r2SCAN shifted to the HSE06 gap gives Na3Bi2InS6 [C2/m, #12] a refractive index extrapolated to infinite wavelength of 2.71, a high-frequency dielectric constant ε∞ of 7.35, a refractive index at 589 nm of 2.98, a long-wavelength Δn of 0.215, a double refraction for 589 nm light of 0.303 and an absorption threshold for vertical transitions at α = 1 μm⁻¹ of 2.92 eV.

r²SCAN gives LaYAl2 [Fm-3m] a σ_abs/V for a small spherical nanoparticle in water at λ = 400–700 nm of 12 μm²/μm³ and a σ_abs/V for a small spherical nanoparticle in water at λ = 700–1350 nm of 2.8 μm²/μm³.